Relaxed structures from a DFT study of the ligand transfer F* + Hhfac → hfac* + HF, which hands hfac to a top Ga atom (originally bonded to 5 F) on GaF3(01-12) at its fivefold site

They can include metastable forms and reference structures, such as a clean host or a free molecule. Learned potentials proposed many of the starting structures, and made any amorphous part.

A slab (C5F150Ga48H2O2), relaxed in r2SCAN+rVV10 with the first 56 atoms held:
207
Lattice="14.2072 0 0 0.9766 14.1736 0 0 0 27.5" pbc="T T F"
F 6.819 0.623 6
F 13.922 0.623 6
F 3.511 4.167 6.001
F 10.614 4.166 6
F 7.306 7.71 6
F 14.411 7.71 6
F 3.999 11.253 6
F 11.103 11.253 6
F 2.131 0.551 7.268
F 9.235 0.551 7.268
F 4.355 1.89 7.332
F 11.459 1.89 7.331
F 5.927 4.095 7.269
F 13.031 4.095 7.268
F 1.047 5.433 7.332
F 8.151 5.433 7.331
F 2.62 7.638 7.269
F 9.723 7.638 7.268
F 4.843 8.977 7.332
F 11.947 8.977 7.331
F 6.415 11.182 7.269
F 13.519 11.181 7.269
F 1.536 12.52 7.332
F 8.639 12.52 7.331
Ga 0.254 0.226 7.605
Ga 7.357 0.226 7.605
Ga 4.05 3.77 7.606
Ga 11.153 3.77 7.605
Ga 0.742 7.313 7.606
Ga 7.846 7.313 7.605
Ga 4.538 10.857 7.605
Ga 11.642 10.857 7.605
Ga 3.792 0.278 8.02
Ga 10.896 0.278 8.02
Ga 0.484 3.821 8.02
Ga 7.588 3.821 8.02
Ga 4.28 7.365 8.02
Ga 11.384 7.365 8.02
Ga 0.973 10.908 8.02
Ga 8.076 10.908 8.02
F 7.137 2.047 8.249
F 14.241 2.047 8.249
F 2.252 3.317 8.225
F 9.355 3.317 8.225
F 3.829 5.591 8.25
F 10.933 5.591 8.249
F 6.048 6.86 8.226
F 13.151 6.86 8.225
F 7.626 9.134 8.249
F 14.729 9.134 8.25
F 2.74 10.403 8.225
F 9.844 10.403 8.225
F 4.318 12.678 8.249
F 11.421 12.678 8.249
F 6.536 13.947 8.225
F 13.639 13.947 8.225
F 4.575 3.442 9.463
F 11.671 3.442 9.463
F 1.229 7.023 9.51
F 8.375 6.989 9.46
F 5.067 10.535 9.461
F 12.162 10.536 9.469
F 1.751 14.071 9.462
F 8.856 14.079 9.467
F 3.419 0.879 9.71
F 10.521 0.875 9.711
F 7.217 4.423 9.71
F 14.32 4.409 9.712
F 3.912 7.975 9.704
F 11.018 7.985 9.703
F 7.708 11.513 9.71
F 14.801 11.496 9.713
F 6.266 7.98 10.838
F 2.95 11.514 10.846
F 5.771 0.886 10.861
F 12.87 0.881 10.859
F 1.014 2.23 10.868
F 8.118 2.245 10.878
F 2.463 4.416 10.859
F 9.565 4.428 10.861
F 4.831 5.778 10.857
F 11.907 5.785 10.856
F 13.374 7.985 10.932
F 1.501 9.317 10.932
F 8.609 9.336 10.87
F 10.055 11.521 10.866
F 5.301 12.874 10.869
F 12.399 12.872 10.88
Ga 0.469 0.46 11.214
Ga 7.573 0.469 11.219
Ga 4.268 4.012 11.214
Ga 11.371 4.01 11.214
Ga 8.061 7.558 11.207
Ga 4.752 11.097 11.211
Ga 11.858 11.096 11.222
Ga 0.969 7.541 11.326
Ga 4.026 0.472 11.479
Ga 11.129 0.473 11.482
Ga 0.721 4.001 11.484
Ga 7.822 4.02 11.48
Ga 4.524 7.555 11.463
Ga 11.617 7.563 11.455
Ga 1.207 11.096 11.476
Ga 8.312 11.106 11.481
F 2.218 0.047 11.826
F 9.32 0.054 11.832
F 3.739 2.299 11.838
F 10.832 2.3 11.839
F 6.017 3.596 11.83
F 13.111 3.58 11.82
F 7.531 5.85 11.838
F 2.743 7.089 11.81
F 9.807 7.143 11.812
F 4.229 9.386 11.829
F 11.317 9.391 11.843
F 6.504 10.689 11.827
F 13.602 10.69 11.843
F 0.912 12.928 11.832
F 8.019 12.934 11.845
F 0.41 5.81 11.85
F 0.092 1.089 12.984
F 7.208 1.105 12.992
F 3.901 4.645 12.983
F 10.997 4.644 12.984
F 7.703 8.203 12.977
F 4.388 11.748 12.976
F 11.486 11.732 12.996
F 0.706 8.082 13.124
F 4.572 0.135 13.235
F 11.66 0.127 13.241
F 1.254 3.618 13.233
F 8.357 3.681 13.24
F 5.106 7.215 13.199
F 12.116 7.194 13.205
F 1.768 10.796 13.223
F 8.852 10.767 13.241
F 2.479 1.023 14.433
F 13.365 4.549 14.44
F 1.549 5.905 14.422
F 3.013 8.127 14.402
F 5.382 9.543 14.404
F 9.578 1.025 14.466
F 4.851 2.447 14.483
F 11.952 2.431 14.476
F 6.272 4.563 14.469
F 8.65 5.99 14.471
F 10.066 8.119 14.463
F 12.434 9.527 14.51
F 6.773 11.674 14.457
F 13.863 11.678 14.472
F 2.045 13.071 14.49
F 9.141 13.075 14.495
Ga 0.677 0.694 14.671
Ga 7.776 0.701 14.683
Ga 11.573 4.232 14.672
Ga 4.464 4.251 14.677
Ga 8.254 7.784 14.666
Ga 4.97 11.328 14.657
Ga 12.065 11.335 14.682
Ga 1.25 7.689 14.946
Ga 11.864 7.739 15.029
Ga 4.769 7.795 15.036
Ga 4.273 0.682 15.089
Ga 11.384 0.676 15.1
Ga 0.975 4.213 15.086
Ga 8.074 4.223 15.097
Ga 1.473 11.299 15.066
Ga 8.565 11.31 15.098
F 13.656 7.253 15.271
F 13.239 0.235 15.371
F 6.131 0.253 15.379
F 0.525 2.355 15.438
F 7.622 2.375 15.445
F 2.839 3.795 15.402
F 9.93 3.783 15.37
F 11.382 5.913 15.431
F 4.327 5.951 15.388
F 6.616 7.338 15.364
F 0.953 9.497 15.363
F 8.114 9.454 15.435
F 3.335 10.856 15.359
F 10.422 10.877 15.386
F 4.803 12.998 15.426
F 11.898 13.003 15.452
F 4.503 8.468 16.641
F 3.898 1.23 16.699
F 11.037 1.235 16.712
F 0.555 4.71 16.704
F 7.741 4.8 16.705
O 1.933 7.242 16.721
F 11.477 8.323 16.677
F 1.177 11.829 16.707
F 8.214 11.848 16.716
H 12.791 8.563 17.493
O 13.754 8.348 17.622
C 2.234 7.822 17.784
F 13.008 10.977 17.912
F 3.958 6.176 18.05
C 14.518 9.216 18.212
C 1.646 8.99 18.343
C 3.244 7.084 18.693
C 13.804 10.401 18.843
H 2.23 9.602 19.015
F 4.058 7.936 19.316
F 14.627 11.306 19.337
F 2.51 6.452 19.629
F 13 9.965 19.825

A slab (C5F150Ga48H2O2), relaxed in r2SCAN+rVV10 with the first 56 atoms held:
207
Lattice="14.2072 0 0 0.9766 14.1736 0 0 0 27.5" pbc="T T F"
F 6.819 0.623 6
F 13.922 0.623 6
F 3.511 4.167 6.001
F 10.614 4.166 6
F 7.306 7.71 6
F 14.411 7.71 6
F 3.999 11.253 6
F 11.103 11.253 6
F 2.131 0.551 7.268
F 9.235 0.551 7.268
F 4.355 1.89 7.332
F 11.459 1.89 7.331
F 5.927 4.095 7.269
F 13.031 4.095 7.268
F 1.047 5.433 7.332
F 8.151 5.433 7.331
F 2.62 7.638 7.269
F 9.723 7.638 7.268
F 4.843 8.977 7.332
F 11.947 8.977 7.331
F 6.415 11.182 7.269
F 13.519 11.181 7.269
F 1.536 12.52 7.332
F 8.639 12.52 7.331
Ga 0.254 0.226 7.605
Ga 7.357 0.226 7.605
Ga 4.05 3.77 7.606
Ga 11.153 3.77 7.605
Ga 0.742 7.313 7.606
Ga 7.846 7.313 7.605
Ga 4.538 10.857 7.605
Ga 11.642 10.857 7.605
Ga 3.792 0.278 8.02
Ga 10.896 0.278 8.02
Ga 0.484 3.821 8.02
Ga 7.588 3.821 8.02
Ga 4.28 7.365 8.02
Ga 11.384 7.365 8.02
Ga 0.973 10.908 8.02
Ga 8.076 10.908 8.02
F 7.137 2.047 8.249
F 14.241 2.047 8.249
F 2.252 3.317 8.225
F 9.355 3.317 8.225
F 3.829 5.591 8.25
F 10.933 5.591 8.249
F 6.048 6.86 8.226
F 13.151 6.86 8.225
F 7.626 9.134 8.249
F 14.729 9.134 8.25
F 2.74 10.403 8.225
F 9.844 10.403 8.225
F 4.318 12.678 8.249
F 11.421 12.678 8.249
F 6.536 13.947 8.225
F 13.639 13.947 8.225
F 4.578 3.44 9.46
F 11.675 3.446 9.464
F 1.23 7.024 9.513
F 8.374 6.99 9.463
F 5.063 10.534 9.464
F 12.159 10.535 9.466
F 1.754 14.069 9.458
F 8.855 14.077 9.466
F 3.419 0.88 9.71
F 10.517 0.88 9.708
F 7.22 4.422 9.711
F 14.303 4.427 9.7
F 3.918 7.968 9.71
F 11.035 7.967 9.716
F 7.701 11.511 9.709
F 14.803 11.499 9.71
F 1.01 2.235 10.84
F 2.466 4.418 10.844
F 2.95 11.514 10.847
F 5.769 0.886 10.86
F 12.867 0.888 10.85
F 8.119 2.243 10.874
F 9.569 4.431 10.864
F 4.834 5.778 10.862
F 11.917 5.787 10.878
F 6.267 7.974 10.853
F 1.502 9.317 10.936
F 8.607 9.332 10.872
F 10.047 11.52 10.855
F 5.295 12.873 10.875
F 12.395 12.875 10.873
F 13.378 7.983 10.951
Ga 0.465 0.464 11.205
Ga 7.572 0.468 11.217
Ga 4.272 4.012 11.207
Ga 11.374 4.012 11.216
Ga 8.067 7.554 11.215
Ga 4.749 11.093 11.216
Ga 11.851 11.097 11.218
Ga 0.972 7.544 11.329
Ga 0.718 4.005 11.447
Ga 4.025 0.472 11.478
Ga 11.127 0.474 11.475
Ga 7.826 4.016 11.48
Ga 4.527 7.553 11.477
Ga 11.624 7.562 11.492
Ga 1.203 11.1 11.475
Ga 8.308 11.104 11.478
F 2.214 0.059 11.825
F 9.319 0.056 11.83
F 3.738 2.302 11.837
F 10.834 2.303 11.837
F 6.018 3.591 11.826
F 13.117 3.587 11.826
F 7.535 5.844 11.841
F 2.743 7.092 11.821
F 9.811 7.137 11.822
F 4.231 9.383 11.842
F 11.311 9.393 11.844
F 6.5 10.685 11.826
F 13.597 10.688 11.826
F 0.905 12.935 11.822
F 8.015 12.933 11.84
F 0.42 5.808 11.851
F 0.095 1.111 12.969
F 7.206 1.105 12.988
F 3.904 4.648 12.975
F 11.016 4.647 12.992
F 7.699 8.192 12.984
F 4.388 11.736 12.986
F 11.466 11.742 12.982
F 0.705 8.075 13.136
F 4.566 0.132 13.234
F 11.662 0.133 13.233
F 1.246 3.605 13.193
F 8.374 3.673 13.234
F 5.09 7.212 13.227
F 12.134 7.212 13.248
F 1.774 10.798 13.212
F 8.839 10.764 13.236
F 2.484 1.038 14.445
F 6.292 4.576 14.423
F 1.522 5.903 14.428
F 10.067 8.121 14.445
F 13.847 11.693 14.378
F 2.059 13.084 14.412
F 9.58 1.019 14.469
F 4.892 2.435 14.466
F 11.954 2.442 14.458
F 8.666 5.98 14.482
F 3.016 8.096 14.455
F 5.343 9.535 14.502
F 12.437 9.54 14.501
F 6.752 11.659 14.457
F 9.133 13.071 14.478
Ga 0.682 0.69 14.65
F 13.38 4.549 14.554
Ga 7.776 0.694 14.677
Ga 4.497 4.23 14.653
Ga 11.558 4.233 14.685
Ga 8.273 7.781 14.672
Ga 4.948 11.333 14.679
Ga 12.06 11.337 14.665
Ga 0.993 4.185 15.013
Ga 1.238 7.714 14.954
Ga 1.439 11.336 15.046
Ga 4.283 0.682 15.09
Ga 11.388 0.676 15.09
Ga 8.077 4.22 15.09
Ga 4.777 7.759 15.082
Ga 11.866 7.767 15.099
Ga 8.556 11.306 15.094
F 2.843 3.741 15.305
F 0.97 9.53 15.34
F 6.134 0.241 15.378
F 13.246 0.25 15.352
F 0.521 2.363 15.421
F 7.614 2.37 15.432
F 9.92 3.766 15.383
F 4.333 5.891 15.435
F 11.387 5.9 15.44
F 6.633 7.318 15.362
F 13.67 7.298 15.375
F 8.105 9.455 15.435
F 3.302 10.901 15.38
F 10.413 10.891 15.37
F 4.799 13.011 15.438
F 11.91 13.005 15.445
F 1.045 12.003 16.61
F 3.924 1.264 16.692
F 11.06 1.264 16.697
F 0.799 4.655 16.729
F 7.704 4.775 16.698
O 1.806 7.185 16.742
F 4.507 8.276 16.734
F 11.468 8.305 16.71
F 8.196 11.866 16.703
H 2.163 4.91 17.379
F 14.407 9.13 17.835
O 3.042 4.783 17.853
C 1.996 7.599 17.913
F 2.228 9.932 17.855
C 1.43 8.972 18.324
C 3.342 5.701 18.706
F 5.579 5.058 18.813
C 2.768 6.936 18.877
C 4.51 5.256 19.588
F 1.366 9.095 19.654
H 3.03 7.488 19.765
F 4.215 4.113 20.209
F 4.812 6.173 20.509

A slab (C5F150Ga48H2O2), relaxed in r2SCAN+rVV10 with the first 56 atoms held:
207
Lattice="14.2072 0 0 0.9766 14.1736 0 0 0 27.5" pbc="T T F"
F 6.819 0.623 6
F 13.922 0.623 6
F 3.511 4.167 6.001
F 10.614 4.166 6
F 7.306 7.71 6
F 14.411 7.71 6
F 3.999 11.253 6
F 11.103 11.253 6
F 2.131 0.551 7.268
F 9.235 0.551 7.268
F 4.355 1.89 7.332
F 11.459 1.89 7.331
F 5.927 4.095 7.269
F 13.031 4.095 7.268
F 1.047 5.433 7.332
F 8.151 5.433 7.331
F 2.62 7.638 7.269
F 9.723 7.638 7.268
F 4.843 8.977 7.332
F 11.947 8.977 7.331
F 6.415 11.182 7.269
F 13.519 11.181 7.269
F 1.536 12.52 7.332
F 8.639 12.52 7.331
Ga 0.254 0.226 7.605
Ga 7.357 0.226 7.605
Ga 4.05 3.77 7.606
Ga 11.153 3.77 7.605
Ga 0.742 7.313 7.606
Ga 7.846 7.313 7.605
Ga 4.538 10.857 7.605
Ga 11.642 10.857 7.605
Ga 3.792 0.278 8.02
Ga 10.896 0.278 8.02
Ga 0.484 3.821 8.02
Ga 7.588 3.821 8.02
Ga 4.28 7.365 8.02
Ga 11.384 7.365 8.02
Ga 0.973 10.908 8.02
Ga 8.076 10.908 8.02
F 7.137 2.047 8.249
F 14.241 2.047 8.249
F 2.252 3.317 8.225
F 9.355 3.317 8.225
F 3.829 5.591 8.25
F 10.933 5.591 8.249
F 6.048 6.86 8.226
F 13.151 6.86 8.225
F 7.626 9.134 8.249
F 14.729 9.134 8.25
F 2.74 10.403 8.225
F 9.844 10.403 8.225
F 4.318 12.678 8.249
F 11.421 12.678 8.249
F 6.536 13.947 8.225
F 13.639 13.947 8.225
F 4.575 3.441 9.462
F 11.678 3.445 9.464
F 1.228 7.024 9.516
F 8.373 6.988 9.46
F 5.06 10.532 9.464
F 12.161 10.537 9.464
F 1.752 14.073 9.461
F 8.856 14.077 9.465
F 3.419 0.878 9.71
F 10.52 0.883 9.708
F 7.221 4.423 9.711
F 14.313 4.42 9.707
F 3.917 7.962 9.712
F 11.023 7.981 9.705
F 7.698 11.513 9.707
F 14.804 11.497 9.713
F 10.045 11.523 10.848
F 5.77 0.883 10.858
F 12.872 0.891 10.856
F 1.015 2.236 10.86
F 8.121 2.242 10.871
F 2.467 4.416 10.857
F 9.573 4.432 10.863
F 4.833 5.774 10.871
F 11.914 5.789 10.859
F 6.262 7.97 10.852
F 13.379 7.986 10.945
F 1.499 9.317 10.941
F 8.605 9.333 10.864
F 2.946 11.511 10.852
F 5.296 12.87 10.87
F 12.397 12.879 10.868
Ga 0.468 0.463 11.212
Ga 7.573 0.467 11.216
Ga 4.274 4.006 11.214
Ga 11.378 4.014 11.214
Ga 8.062 7.554 11.209
Ga 4.747 11.091 11.216
Ga 11.849 11.103 11.214
Ga 0.971 7.544 11.334
Ga 4.027 0.466 11.477
Ga 11.129 0.476 11.475
Ga 0.722 4.007 11.464
Ga 7.829 4.015 11.478
Ga 4.524 7.55 11.482
Ga 11.617 7.568 11.463
Ga 1.2 11.1 11.481
Ga 8.307 11.104 11.475
F 2.216 0.051 11.825
F 9.321 0.056 11.827
F 3.74 2.296 11.839
F 10.837 2.305 11.834
F 6.022 3.586 11.825
F 13.121 3.592 11.835
F 7.534 5.843 11.839
F 2.741 7.088 11.825
F 9.807 7.14 11.811
F 4.227 9.38 11.84
F 11.306 9.398 11.833
F 6.5 10.682 11.822
F 13.591 10.693 11.83
F 0.905 12.935 11.828
F 8.017 12.933 11.839
F 0.419 5.81 11.863
F 0.102 1.107 12.981
F 7.208 1.104 12.987
F 3.902 4.631 12.986
F 11.034 4.647 12.989
F 7.699 8.197 12.974
F 4.389 11.734 12.982
F 11.459 11.753 12.976
F 0.725 8.068 13.145
F 4.572 0.124 13.232
F 11.666 0.132 13.231
F 1.24 3.626 13.225
F 8.387 3.669 13.228
F 5.066 7.209 13.235
F 12.118 7.212 13.21
F 1.753 10.797 13.224
F 8.844 10.762 13.233
F 2.487 1.026 14.434
F 11.957 2.444 14.442
F 6.3 4.566 14.41
F 10.059 8.15 14.444
F 6.753 11.65 14.449
F 13.838 11.709 14.401
F 9.581 1.021 14.46
F 4.897 2.424 14.469
F 1.549 5.905 14.507
F 8.686 5.979 14.457
F 3.003 8.098 14.528
F 5.341 9.522 14.488
F 12.416 9.55 14.467
F 2.047 13.076 14.46
F 9.134 13.068 14.478
Ga 0.686 0.688 14.663
Ga 7.778 0.693 14.676
Ga 4.508 4.221 14.663
Ga 11.564 4.235 14.689
F 13.389 4.543 14.65
Ga 8.266 7.774 14.659
Ga 4.948 11.315 14.673
Ga 12.051 11.351 14.659
Ga 1.227 7.718 14.981
Ga 11.845 7.777 15.041
Ga 4.285 0.667 15.087
Ga 11.388 0.685 15.086
Ga 1.038 4.173 15.066
Ga 8.086 4.222 15.08
Ga 4.782 7.74 15.104
Ga 1.428 11.321 15.069
Ga 8.55 11.3 15.091
F 6.645 7.277 15.333
F 13.631 7.271 15.288
F 6.137 0.236 15.378
F 13.244 0.255 15.359
F 7.621 2.371 15.427
F 2.869 3.724 15.352
F 9.929 3.762 15.384
F 4.331 5.875 15.441
F 11.339 5.926 15.385
F 8.098 9.447 15.427
F 0.89 9.533 15.357
F 3.292 10.887 15.351
F 10.412 10.89 15.372
F 4.802 12.994 15.431
F 11.896 13.017 15.444
F 0.544 2.355 15.451
F 3.917 1.24 16.689
F 11.063 1.278 16.691
F 7.71 4.787 16.682
F 11.551 8.302 16.693
F 1.046 11.922 16.663
F 8.198 11.857 16.702
F 0.815 4.647 16.776
F 4.622 8.261 16.753
O 1.502 7.399 16.864
H 13.987 5.548 17.276
O 13.104 5.841 17.679
F 2.649 9.768 17.662
C 1.112 7.983 17.919
C 13.105 6.909 18.386
F 10.793 6.449 18.639
C 14.109 7.837 18.594
C 2.139 8.941 18.567
F 3.119 8.206 19.099
C 11.828 7.026 19.231
H 13.918 8.548 19.385
F 11.531 8.29 19.513
F 1.599 9.679 19.545
F 12.061 6.383 20.392

A slab (C5F149Ga48HO2), relaxed in r2SCAN+rVV10 with the first 56 atoms held:
205
Lattice="14.2072 0 0 0.9766 14.1736 0 0 0 27.5" pbc="T T F"
F 6.819 0.623 6
F 13.922 0.623 6
F 3.511 4.167 6.001
F 10.614 4.166 6
F 7.306 7.71 6
F 14.411 7.71 6
F 3.999 11.253 6
F 11.103 11.253 6
F 2.131 0.551 7.268
F 9.235 0.551 7.268
F 4.355 1.89 7.332
F 11.459 1.89 7.331
F 5.927 4.095 7.269
F 13.031 4.095 7.268
F 1.047 5.433 7.332
F 8.151 5.433 7.331
F 2.62 7.638 7.269
F 9.723 7.638 7.268
F 4.843 8.977 7.332
F 11.947 8.977 7.331
F 6.415 11.182 7.269
F 13.519 11.181 7.269
F 1.536 12.52 7.332
F 8.639 12.52 7.331
Ga 0.254 0.226 7.605
Ga 7.357 0.226 7.605
Ga 4.05 3.77 7.606
Ga 11.153 3.77 7.605
Ga 0.742 7.313 7.606
Ga 7.846 7.313 7.605
Ga 4.538 10.857 7.605
Ga 11.642 10.857 7.605
Ga 3.792 0.278 8.02
Ga 10.896 0.278 8.02
Ga 0.484 3.821 8.02
Ga 7.588 3.821 8.02
Ga 4.28 7.365 8.02
Ga 11.384 7.365 8.02
Ga 0.973 10.908 8.02
Ga 8.076 10.908 8.02
F 7.137 2.047 8.249
F 14.241 2.047 8.249
F 2.252 3.317 8.225
F 9.355 3.317 8.225
F 3.829 5.591 8.25
F 10.933 5.591 8.249
F 6.048 6.86 8.226
F 13.151 6.86 8.225
F 7.626 9.134 8.249
F 14.729 9.134 8.25
F 2.74 10.403 8.225
F 9.844 10.403 8.225
F 4.318 12.678 8.249
F 11.421 12.678 8.249
F 6.536 13.947 8.225
F 13.639 13.947 8.225
F 4.574 3.437 9.461
F 11.671 3.446 9.465
F 1.236 7.017 9.5
F 8.376 6.987 9.459
F 5.057 10.543 9.475
F 12.164 10.537 9.467
F 1.752 14.073 9.463
F 8.855 14.079 9.467
F 3.417 0.874 9.712
F 10.518 0.878 9.71
F 7.214 4.422 9.71
F 14.318 4.412 9.711
F 3.901 7.983 9.696
F 11.028 7.971 9.712
F 7.707 11.511 9.71
F 14.808 11.502 9.712
F 4.825 5.774 10.837
F 6.266 7.974 10.826
F 5.768 0.885 10.859
F 12.868 0.888 10.856
F 1.016 2.234 10.867
F 8.114 2.245 10.88
F 2.462 4.417 10.857
F 9.563 4.429 10.862
F 11.912 5.787 10.874
F 13.375 7.984 10.929
F 1.503 9.32 10.927
F 8.615 9.332 10.87
F 2.959 11.516 10.871
F 10.055 11.523 10.86
F 5.298 12.869 10.893
F 12.4 12.876 10.876
Ga 0.466 0.465 11.213
Ga 7.571 0.468 11.219
Ga 4.266 4.009 11.208
Ga 11.37 4.012 11.217
Ga 8.065 7.557 11.206
Ga 4.757 11.091 11.241
Ga 11.858 11.098 11.22
Ga 0.968 7.542 11.302
Ga 4.523 7.55 11.438
Ga 4.023 0.471 11.479
Ga 11.127 0.475 11.48
Ga 0.718 4.003 11.482
Ga 7.821 4.02 11.479
Ga 11.621 7.563 11.483
Ga 1.208 11.103 11.475
Ga 8.316 11.104 11.48
F 2.214 0.052 11.83
F 9.318 0.056 11.831
F 3.736 2.302 11.838
F 10.83 2.302 11.838
F 6.012 3.601 11.831
F 13.113 3.582 11.825
F 0.416 5.815 11.847
F 7.529 5.85 11.836
F 2.74 7.092 11.805
F 9.806 7.139 11.817
F 4.234 9.37 11.837
F 11.316 9.395 11.841
F 6.514 10.672 11.826
F 13.603 10.692 11.838
F 0.905 12.936 11.829
F 8.019 12.932 11.844
F 0.088 1.1 12.982
F 7.203 1.107 12.991
F 10.994 4.641 12.987
F 3.899 4.656 12.979
F 7.682 8.197 12.975
F 4.426 11.703 13.026
F 11.483 11.745 12.987
F 0.697 8.088 13.101
F 4.572 0.143 13.232
F 11.657 0.137 13.241
F 1.256 3.629 13.233
F 8.347 3.687 13.243
F 5.109 7.166 13.171
F 12.134 7.214 13.235
F 1.77 10.82 13.218
F 8.852 10.761 13.239
F 2.474 1.05 14.428
F 13.37 4.559 14.446
F 1.564 5.92 14.422
F 3.037 8.143 14.386
F 10.059 8.128 14.408
F 5.348 9.502 14.424
F 9.571 1.03 14.469
F 11.948 2.442 14.487
F 4.86 2.45 14.467
F 6.263 4.583 14.467
F 8.639 5.994 14.492
F 12.442 9.545 14.487
F 6.781 11.659 14.462
F 13.856 11.719 14.453
F 2.047 13.089 14.495
F 9.135 13.075 14.484
Ga 0.673 0.711 14.669
Ga 7.769 0.699 14.681
Ga 4.464 4.247 14.666
Ga 11.57 4.243 14.678
Ga 8.269 7.793 14.658
Ga 4.991 11.317 14.742
Ga 12.063 11.336 14.672
Ga 1.234 7.704 14.888
Ga 4.771 7.754 14.975
Ga 4.268 0.693 15.08
Ga 11.378 0.679 15.1
Ga 0.971 4.222 15.083
Ga 8.071 4.222 15.101
Ga 11.859 7.769 15.084
Ga 1.446 11.327 15.06
Ga 8.574 11.308 15.098
F 6.601 7.343 15.344
F 13.667 7.314 15.347
F 0.944 9.524 15.299
F 6.125 0.249 15.378
F 13.237 0.248 15.37
F 0.52 2.369 15.443
F 7.608 2.375 15.44
F 2.844 3.799 15.392
F 9.919 3.785 15.372
F 11.387 5.91 15.431
F 4.318 5.951 15.417
F 8.099 9.452 15.445
F 3.312 10.848 15.364
F 10.42 10.874 15.37
F 4.773 13.03 15.408
F 11.888 13.005 15.444
F 11.032 1.232 16.714
F 3.908 1.255 16.69
F 0.599 4.736 16.704
F 7.702 4.789 16.707
O 1.879 7.478 16.687
O 4.562 8.325 16.744
F 11.411 8.315 16.678
F 1.179 11.83 16.714
F 8.255 11.857 16.721
F 5.598 10.814 16.81
C 4.041 9.158 17.54
C 1.776 8.267 17.662
F 13.884 9.319 17.837
C 5.013 10.271 17.966
C 2.783 9.129 18.109
F 13.965 7.193 18.269
C 14.617 8.337 18.383
F 4.444 11.271 18.604
F 6.018 9.792 18.672
H 2.543 9.845 18.881
F 14.783 8.618 19.682
